{"compound": "HfO2/SiO2/Si0.75Ge0.25(001) (channel strained to Si)", "system": "added Al atom (bonded to 1 O at 1.69 Å and 2 Ge at 2.36 to 2.38 Å; 0.7 Å into the Si0.75Ge0.25 from the Si0.75Ge0.25/SiO2 interface at the channel's lower face) at a Si dangling bond (backed by two Ge and one O) with Al in place of the Si (charge 0; 0.7 Å into the Si0.75Ge0.25 from the Si0.75Ge0.25/SiO2 interface at the channel's lower face) in a stack", "method": "HSE06 ΔSCF", "remark": "atoms' shifts narrowly missed their lab check; one small model of the interface; the alloy is an ordered stand-in", "Al 2p line position on the binding-energy scale (Si0.75Ge0.25 VBM at zero, calibrated to one measured line) [eV]": 73.39}